DFT results

Compound  Symmetry  System  Functional  Result
Zr4S2Se3Te3  P3m1  -  rVV10  cell volume per atom 27.1 A^3/atom
ScAlN₂  P4/mmm, #123  -  B3LYP  computed min. direct gap 2.289 eV
Nb₃Te₄  P6₃/m, #176  -3% [1-100] uniaxial strain  SevenNet-0 (machine-learned potential)  E_strained − E_unstrained 4.235 meV/atom; tension-positive uniaxial stress -1.682 GPa
CdHgZnS₃  P3m1, #156  -  Stillinger-Weber (force field)  cell volume per atom 23.1 A^3/atom